Calculated properties

Q: What does HISS give for Nb2V2C3 (space group No. 160)?
A: The density of states within about 0.4 eV of the Fermi level is 0.328 states/eV per atom.

Task: estimate the HSE06 result for a (100) slab of MgCd2S3 (space group No. 36) (slab thickness = 12.2 Å).
Answer: mean distance to the nearest neighbour 2.459 Å, distance between the film's outermost nuclei 10.41 Å and shortest distance between two atoms 2.420 Å

Task: estimate the LDA result for a (001) slab of Ti3Ni (space group No. 63) (slab thickness = 4.1 Å) (remark: doubtful: it includes the strain energy of another functional's geometry).
Answer: surface energy 2.09 J/m²

Task: estimate the r²SCAN result for cobalt-site nickel in TiCoSi (space group No. 189) (on 1 of 9 sublattice sites).
Answer: density of states within about 0.4 eV of the Fermi level 0.630 states/eV per atom

Task: estimate the PBEsol result for a (10-10) slab of Sc4Pd2AuGa (space group No. 166) (slab thickness = 6.7 Å).
Answer: surface energy 1.48 J/m²

Q: What does PBEsol give for a (001) slab of Sm3SbO3 (space group No. 12) (slab thickness = 10.5 Å)?
A: The surface energy is 0.84 J/m².

Q: What does PBEsol give for a (100) slab of Pd2Al (space group No. 62) (slab thickness = 5.4 Å)?
A: The surface energy is 1.91 J/m².

Task: estimate the r²SCAN result for the (100) surface of WCo2Pt (space group I-4m2) (5.5 Å film).
Answer: surface energy 2.94 J/m²